Task: estimate the DFT (PBEsol) result for Rh6PdCu [C2/m, No. 12].
Answer: mean atomic volume 13 Å³/atom

Task: estimate the rVV10 result for Si4H8N2S2 [C2/c] (-3% biaxial strain in the (100) plane).
Answer: mean atomic volume 13 Å³/atom

Q: What does DFT (r2SCAN) give for Au6InSb [Pmm2, No. 25]?
A: The mean atomic volume is 19 Å³/atom.

Task: estimate the rVV10 result for GeH4 (germane) [I-43m, No. 217] (at p = 1 GPa).
Answer: mean atomic volume 12 Å³/atom